Calculations on FeCsO2 in I-42d with r2SCAN linear response, Monte Carlo yield a Néel point calculated by the linear-response method of 1071 K.